crystal & space group & system & method & remark & result \\
\hline
rock-salt-structured MgO with Mg-site Be substitution (1 in 16 f.u.) & - & (001) film clamped to the lattice of TiN, space group Cm, pseudocubic axes a ≤ b, single domain at 0 K and fixed strain & PBEsol & the same calculation in r2SCAN+rVV10 missed its lab check; r2SCAN+rVV10 misses the rise in permittivity seen in real (Be,Mg)O films & orientationally averaged static dielectric constant 10.5; static εr perpendicular to the film surface 10.3; static dielectric constant ε0 in the a direction 10.6; total (electronic + ionic) dielectric constant along b 10.6; static permittivity parallel to the c axis 10.3 \\
monoclinic (P21/c) Hf0.5Zr0.5O2 with Ge on 9.38% of the cation sites & - & stress-free, one quasi-random Zr15Hf14Ge3O64 cell & HSE06 & not checked against measurements & orientationally averaged ε∞ 4.35 \\
MoSi₂(110)/Cl/MoSi₂(110) contact (C11b leads, 11.3 Cl atoms/nm²) & - & stack order bottom → top, close-packed rows ∥ & RPBE & the same calculation in r2SCAN missed its lab check; an idealized interface; the parted faces rebuild; a small or negative work is unsure & minimum work of separation -0.09 J m⁻² \\
bare W(100) & - & one impact of a neutral 15 eV He atom, incident along the normal, on a line that passes 1.81 Å from W at the top and 1.89 Å from W at the top, slab at 0 K, depths below the host's highest atom, negative above it & r²SCAN molecular dynamics & one trajectory, not a mean & ΔPE at 0.5 fs 0.06 eV; ΔPE at 2.9 fs 0.19 eV; ΔPE at 5.4 fs 0.51 eV; ΔPE at 7.8 fs 1.20 eV; ΔPE at 10.4 fs 2.75 eV; ΔPE at 13.2 fs 4.86 eV \\
gaseous Pd(O2CH)2 & - & name: bis(formato)palladium & r²SCAN-D4//ωB97X-D3(BJ) & not checked against measurements & IE_v 9.70 eV; IP_ad 9.66 eV; vertical electron affinity (VEA) 1.16 eV; adiabatic electron affinity EA_ad 2.23 eV; vertical detachment energy (VDE) of the anion 3.25 eV \\
rock-salt tantalum carbide & Fm3̄m & Sc-for-Ta substitution & PBEsol & not checked against measurements & diagonal component of the isotropic elastic dipole tensor, P11 = P22 = P33 (positive for lattice expansion) 2.3 eV \\
MoO₂Br₂ + SiH₄ → MoO₂(SiH₃)Br + HBr (silylation, gas phase) & - & - & ωB97X-D3(BJ) & - & length of the newly formed H–Br bond in the second product 1.42 Å; Mayer bond order of the new H-Br bond in the second product 0.99 \\
methylated a-SiO₂ (SiOCH model) with 2.8 Si-CH₃ and 1.4 OH per nm² & - & reaction FC6H4NH2 → C6H5FN* + H* (by N-H scission, opening one of the surface's Si-O bonds), 1.45 nm² surface unit cell, gas-phase pressure of 10 Pa & transition-state theory on HSE06-D3(BJ)//r²SCAN+rVV10 & r2SCAN+rVV10 missed its lab check on sticking probabilities; one patch of a glass that a learned potential made; the slab may have a lower form & Arrhenius activation energy at 250 °C, relative to the adsorbed state 1.36 eV; decadic logarithm of the rate coefficient in s⁻¹ for reaction out of the adsorbed state at 250 °C -0.8; log10(k_−1/s⁻¹) for the reverse step at 250 °C 3.2; lg(rf / s⁻¹) per site, reverse reaction excluded, T = 250 °C -5.2 \\
indium phosphide (InP) & F4̄3m & [100] tensile test under a steady hydrostatic tensile preload of 2 GPa, otherwise free to deform, stress and strain zeroed after preloading & r2SCAN & - & volumetric strain at a tensile strain of 30% 16.5 %; volumetric strain at a tensile strain of 32.5% 17.9 %; volumetric strain at a tensile strain of 35% 19.1 %; volumetric strain at a tensile strain of 37.5% 20.2 %; volumetric strain at a tensile strain of 40% 20.5 % \\
reaction CH* → C* + H* on Si-terminated HfSi(210) (axes b < c < a) & - & - & harmonic transition-state theory on r²SCAN+rVV10//rev-vdW-DF2 & the same calculation in rev-vdW-DF2 missed its lab check on barriers & log₁₀ of the forward rate constant kf (s⁻¹) at 200 °C -5.4; log₁₀ of the forward rate constant kf (s⁻¹) at 300 °C -2.1; log₁₀ of the forward rate constant kf (s⁻¹) at 400 °C 0.1 \\
p(2×1)-O/Mo(110) (0.5 ML, threefold hollow) & - & C atom (in C11H13Hf; bonded to H, 2 C and Hf; one of 10 alike) of reacted HfCp2Me2 (split into C11H13Hf (on O) and CH3 (on Mo)), 0.89 nm⁻² coverage & RPBE ΔSCF on r²SCAN+rVV10 geometries & not checked against measurements; other products may be lower & core-level C 1s binding-energy shift (relative to C bonded to H, 2 C and Hf in gaseous HfCp2Me2, after adding the adsorbate-free surface's work function) -0.57 eV \\
As in place of one Si atom 0.4 Å below the Si-terminated TaSi2(10-12) surface & - & - & RPBE on rescaled rev-vdW-DF2 geometries & the same calculation in rev-vdW-DF2 missed its lab check on pure metals & E_subst for As replacing Si, with μ(As) = E(AsH₃, gas) − (3/2)E(H₂, gas) and μ(Si) = E(solid Si) per atom -1.13 eV; E_seg (vs. equivalent site 4.2 Å deep, negative when this site is preferred) -1.33 eV \\
tantalum (Ta) & Im3̄m & shear plane (112), shear direction [1̄1̄1], isotropic tension held at 2 GPa, remaining stresses relaxed, with the hydrostatically expanded crystal as the stress and strain reference & r2SCAN & - & strain along the plane normal under 1.4% shear 0.1 %; strain along the plane normal under 3.5% shear 0.3 %; strain along the plane normal under 7% shear 0.6 %; strain along the plane normal under 10.5% shear 0.9 %; strain along the plane normal under 14% shear 0.8 % \\
otherwise H-covered Si(110) & - & band of the antisymmetric B-H stretch of BH2 bonded to Si (one mode per cell) at the reacting site after the step BH3(g) → BH2* + H* (at two bonded surface atoms (bare Si and bare Si)), 1.3 nm² cell & r²SCAN+rVV10 & the product may have lower forms & average interatomic distance in the bonds that stretch 1.192 Å; longitudinal interatomic force constant (Cartesian IFC) of the bond 22.3 eV/Å² \\
vacancy-compensated Sr-doped HfO₂ (monoclinic, P21/c) with 3.12% Sr on cation sites and 1.56% vacancies on O sites & - & epitaxial constraint: polar phase (001), biaxial strain +2%, orientation of lowest energy for this phase, 1 SQS, Hf₃₁SrO₆₃ & PBEsol & not checked against measurements & mean strain-clamped static permittivity, electronic plus ionic 18.3; εr,⊥ (static, clamped), long axis and twofold axis in the film's plane 20.7; orientationally averaged ε∞ 4.88; lowest principal static κ at fixed strain 15.5; intermediate principal static dielectric constant (strain-clamped) 18.6; largest principal static dielectric constant at fixed strain 20.7 \\
first intermediate in the aqueous cleavage of the Si-O bond of Si(OSiH3)(OH)2-OSiH3 (a cluster model of SiO2) by water (helped by H2SO4) & - & 3 further explicit waters, etchant at 1 mol/L, its parts already together, associative path; at this point: adduct & ωB97M-V/SMD//B3LYP-D4 & - & Si–O(leaving group) Wiberg bond index 0.56; IAO atomic charge at the Si centre 1.87 e; partial charge on the leaving oxygen from intrinsic atomic orbital analysis -0.99 e \\
amorphous In-Zn oxide (In:Zn = 5:1) & - & O atom (bonded to 3 In; 3.40 Å from the defect) at an O vacancy holding one H (charge +1; as H on metal; the missing O was bonded to 3 In and 1 Zn; nearest metals In at 2.0 Å, Zn at 2.5 Å, In at 2.6 Å, In at 2.8 Å and In at 3.0 Å) & HSE06 on r²SCAN geometries & such values missed their lab check; a learned potential made the glass & ¹⁷O quadrupole coupling constant (C_Q) 6.44 MHz \\
V_O centre in the near-interface region of Al₂O₃ on cation-terminated In₀.₅Ga₀.₅As(001) & - & 0.8 Å into the amorphous Al2O3 from interface 2, the lower cation-terminated (001) face of In0.5Ga0.5As against Al2O3, at a site bonded to 1 Al + 1 Ga + 1 In & HISS & one site in one model; includes a wider rearrangement of the stack; a lower structure may be missing; the same calculation in HSE06 missed its lab check & defect transition level (+2/0) above EV of In₀.₅Ga₀.₅As 0.23 eV \\
monoclinic gallium(III) oxide & - & Ga self-interstitial neighboring an Al-for-Ga substitution, Ga site (4 × O, 1.84–1.87 Å), q = +3 & r2SCAN & such values missed their lab check & initial-state O 1s core-level binding energy shift relative to the pristine crystal for an atom 1.3 Å from the defect center 1.53 eV; initial-state O 1s core-level shift (CLS) in binding energy vs. pristine bulk, mean over 2 atoms 1.9 Å from the defect centre 0.52 eV; initial-state O 1s core-level binding energy shift relative to the pristine crystal for an atom 2.2 Å from the defect center 1.19 eV; oxygen 1s initial-state core-level shift (CLS) in binding energy with respect to the pristine crystal, for the one atom with the lower value among 2 inequivalent types 3.0 Å from the center of the defect 2.07 eV; initial-state O 1s core-level binding energy shift relative to the pristine crystal for an atom 3.0 Å from the defect center (higher value of 2 inequivalent site types at that distance) 2.13 eV; initial-state O 1s core-level shift (CLS) in binding energy vs. pristine bulk, mean over 2 atoms 3.1 Å from the defect centre 1.44 eV \\
one C dopant at a first-layer Ru lattice site of the Ru(101̄1) slab & - & C moves off-site on relaxation & rev-vdW-DF2 & - & perpendicular height of carbon measured from the outermost atoms of the clean surface 0.20 Å; deviation of the carbon atom from the regular lattice position 1.88 Å; nearest C–Ru separation 1.94 Å; QTAIM charge of C -0.65 e; maximum relaxation distance of any host atom 0.08 Å \\
gas-phase dissociative electron attachment e⁻ + Si(OH)2(OEt) → Si(OH)(OEt) + OH⁻ & - & - & ωB97M-V//ωB97X-D3(BJ) & not checked against measurements & thermochemical threshold at 0 K 1.51 eV \\
amorphous HfO2 with 6.7 OH per nm² & - & reaction [I]* + Hf(NMe2)4 → NMe2* + [I]Hf(NMe2)3 (Hf(NMe2)4 = tetrakis(dimethylamido)hafnium) at a full inhibitor layer of iodoethane (bound by EtI → C2H5* + I*; 1.7 per nm²), 1.19 nm² cell & HSE06-D3(BJ)//r²SCAN+rVV10 & not checked against measurements; crowded by its periodic images; from a constrained structure, not a true saddle; one patch of a glass that a learned potential made; the constraint may raise the top & activation barrier from the adsorbed state 0.45 eV \\
hexagonal close-packed sodium & - & cell and coordinates from the r²SCAN meta-GGA & HSE06 & - & ρ₀λ product along a (constant mean free path approximation) 14.3 ×10⁻¹⁶ Ω m²; product of bulk resistivity and electron mean free path for current along c, with constant mean free path 14.3 ×10⁻¹⁶ Ω m²; resistivity × mean free path (constant MFP, based on direction-averaged conductivity) 14.3 ×10⁻¹⁶ Ω m² \\
rutile TiO₂ supercell (16 formula units) containing 1 oxygen vacancy and 2 Al substituting for Ti & - & lowest arrangement found, (001) film at -2% biaxial strain, space group Fmm2 & r²SCAN+rVV10 & not checked against measurements; the rutile cell can't hold a distortion that may lower it & theoretical bandgap energy 2.4 eV \\
gaseous OsOCl4 & - & name: tetrachlorooxoosmium & ωB97M-V//ωB97X-D3(BJ) & - & contribution of osmium 5d atomic orbitals to the molecular orbital holding the excess electron in the relaxed anion 53 %; contribution of oxygen 2p atomic orbitals to the molecular orbital holding the excess electron in the relaxed anion 29 %; contribution of chlorine 3p atomic orbitals to the molecular orbital holding the excess electron in the relaxed anion 17 %; RMS radius of the excess-electron orbital in the relaxed anion 1.6 Å \\
one H atom captured in an O vacancy in a-InGaZnO_x (In:Ga:Zn = 1:1:2) & - & site-averaged value & r2SCAN & a learned potential made the glass; not checked against measurements; leaves out levels buried in the valence band, so may be too shallow; some of its traps are shallow in r2SCAN, and may ionise in a larger cell & position of the filled Kohn-Sham defect state relative to the CBM, q = -1 -0.29 eV \\
oxygen vacancy (V_O) close to the interface between amorphous HfO₂ and amorphous In₂O₃ & - & 6.5 Å into the amorphous In2O3 from interface 1, total charge +2, reaction: H in the O vacancy + H on a nearby anion → the vacancy + H2 & HSE06 + transition-state theory with a kT/h prefactor & one path at one site in one model; may include a change elsewhere in the stack; the reactants have a lower arrangement; not checked against measurements & log10 of the forward rate constant (s⁻¹) from the ZPE-corrected barrier at 125 °C 1.6; log10 of the forward rate constant (s⁻¹) from the ZPE-corrected barrier at 400 °C 6.5 \\
monoclinic ZrO2 & P21/c & vacancy of O next to a vacancy of O, charge +1, spin 1/2, on the O site with 4 Zr at a mean 2.21 Å and the O site with 3 Zr at a mean 2.09 Å, about C1 symmetry, nucleus: Zr with 6 O at 2.03 to 2.26 Å, with the most spin & r²SCAN on HSE06 geometries & hardly checked against measurements for such a metal; much of the isotropic part may be the PAW potential's error; the isotropic part is numerically unsure by about 3 MHz; the orbital term is left out, and may be large; the isotropic part lacks core polarization; in a test radical the isotropic part was over 25% off the all-electron value & ⁹¹Zr Fermi contact term A_iso -68.6 MHz \\
gas-phase dissociative electron attachment e⁻ + MeSO3H → CH2SO2OH⁻ + H & - & parent molecule: methanesulfonic acid & CCSD(T)//ωB97X-D3(BJ) & not checked against measurements & thermochemical threshold at 0 K 2.09 eV \\
gas-phase dissociative ionization e⁻ + SiCl3(NMe2) → SiCl3⁺ + NMe2 + 2 e⁻ & - & - & B2GP-PLYP-D3(BJ)//ωB97X-D3(BJ) & not checked against measurements & thermochemical threshold at 0 K 11.99 eV \\
CCHCHCCHCHCH2CO adsorbed on Rh(211) & - & - & rev-vdW-DF2 & - & minimum bond length from adsorbed-species carbon to surface rhodium 1.97 Å; minimum bond length from adsorbed-species oxygen to surface rhodium 2.06 Å; d_max(C-C) within the adsorbate 1.51 Å; intra-adsorbate C–O bond length 1.30 Å \\
a-In–Ga–Zn–O with cation ratio In:Ga:Zn = 5:1:6 & - & O atom (bonded to 2 In and 2 Zn; 3.46 Å from the defect) at interstitial H (charge +1; as a hydroxyl; nearest metals Zn at 2.6 Å, Ga at 2.7 Å, Zn at 2.8 Å, Zn at 2.8 Å and In at 2.9 Å) & r2SCAN & not checked against measurements; a learned potential made the glass; without the cell's charged background, about 0.2 eV higher per unit of positive charge; with the core hole its sign may differ & O 1s BE shift (initial state only) vs. mean O BE of the defect-free film 0.49 eV; change in the atom's initial-state O 1s binding energy on introducing the defect -0.05 eV \\